Simulation summary

With transition-state theory on RPBE with PBEsol's prefactor, we obtain for Zr/Hf(0001) (single adatom) (remark: the same calculation in r2SCAN+rVV10 missed its lab check on barriers; the slab's magnetism may be an artefact; only a scale, as the barrier is under 3 kT) a rate per path of hopping in the easiest direction (25 °C) of 1.4e+11 s⁻¹, a rate per path of hopping in the easiest direction (100 °C) of 2.3e+11 s⁻¹, a rate per path of hopping in the easiest direction (250 °C) of 3.9e+11 s⁻¹ and a rate per path of hopping in the easiest direction (400 °C) of 5.2e+11 s⁻¹.

With HSE06, we obtain for Si on Hf's site next to Si on Hf's site in HfSiO4 (space group I41/amd) (in its lowest form at each charge) (remark: not checked against measurements) a transition level above the valence band top at a hydrostatic volume change of -1.5% (0/-2) of 4.295 eV, a transition level above the valence band top at a hydrostatic volume change of +1.5% (0/-2) of 3.823 eV, a transition level above the valence band top at +2% biaxial strain in the (001) plane (0/-2) of 3.905 eV, a transition level above the valence band top at -1% strain under uniaxial stress along [100] in the most favourable orientation (0/-2) of 4.199 eV and a transition level above the valence band top at +1% strain under uniaxial stress along [100] in the most favourable orientation (0/-2) of 4.084 eV.

With LDA on r2SCAN+rVV10 geometries, we obtain for an m-Hf0.5Zr0.5O2 (-111) slab in vacuum (P21/c, 6 cation layers) (Hf and Zr in alternate planes, bare, doped with 1 Y for Hf and 1 interstitial H per 44 Å² cell, dopants in the second cation layer) (remark: the same calculation in r2SCAN+rVV10 missed its lab check) a segregation energy from the film's middle (negative if favorable) of 0.000 eV per Y.

With ωB97M-V/SMD//B3LYP-D4, we obtain for splitting of Si(CH3)(OH)2–OSiH3 (a cluster mimicking low-k organosilica) at the Si–O bond by F⁻ in water (microsolvated by 4 extra waters, 1 mol/L etchant, associative route) (remark: this method missed its lab check; the change with temperature is unreliable) a Gibbs energy barrier at 80 °C (largest rise from the reactants or any minimum reached first) of 72.6 kJ/mol and a log10 of the Eyring rate per bond in s⁻¹ (80 °C, 1 mol/L of etchant) of 2.1.

Calculations on an F atom (in F6W; bonded to W, and to 2 Zn of the surface) of reacted WF6 (split into F5W (on O and Zn) and F (on Zn)) on fluorinated wurtzite ZnO(10-10), with 11.9 F per nm² (coverage 0.75 per nm²) with PBEsol ΔSCF on r2SCAN+rVV10 geometries (remark: its lab check passed, but had no case like this; the surface is metastable, as it has a lower form; other products may be lower) yield a core-level F 1s binding energy (from the vacuum level of the adsorbate-free surface, calibrated to one measured line) of 691.86 eV.

With r2SCAN, we obtain for an H atom (neighbours In at 1.82 Å (which has 4 O), Zn at 2.17 Å (4 O), In at 2.42 Å (5 O); nearest O at 2.40 and 2.55 Å) at an O vacancy with one H 2.4 Å away (charge -1; as H on metal; the missing O was bonded to 1 In and 2 Zn; the metals nearest to the vacant site are Zn at 1.5 Å, Zn at 1.6 Å, In at 2.4 Å, Zn at 2.8 Å and Zn at 2.9 Å) in a-In–Ga–Zn–O with cation ratio In:Ga:Zn = 5:1:6 (remark: such values missed their lab check, which had only other elements; a learned potential made the glass; it may ionize in a larger cell; metals trap two of the electrons, and in HSE06 such forms are almost never as stable as charge +1) a quadrupole coupling C_Q of ²H of 0.039 MHz and a field-gradient asymmetry η of 0.04.

With PBEsol ΔSCF on r2SCAN+rVV10 geometries, we obtain for a Si atom (bonded to 3 H and N, and to N of the surface) of intact adsorbed SiH3(NiPr2) on structurally distorted (100)-oriented cubic TaN with a bare surface (adsorbed at an areal density of 0.65/nm²) (remark: not checked against measurements; the thin slab distorts; the surface is metastable, as it has a lower form; the slab is probably too thin, so it may be 0.4 eV off; at best metastable, as a reacted form is lower) a core-level Si 2p3/2 binding-energy shift (relative to Si bonded to 3 H and N in gaseous SiH3(NiPr2), after adding the adsorbate-free surface's work function) of -1.30 eV.

Calculations on the reactant complex of the gas-phase oxidative addition Ir(C2H4)(acac) + CH3CH2I → Ir(C2H4)(C2H5)(acac)I (singlet; acac: acetylacetonate) with r2SCAN-D4//ωB97X-D3(BJ) (remark: not checked against measurements) yield an enthalpy at 298 K relative to the separated reactants of -139.7 kJ/mol.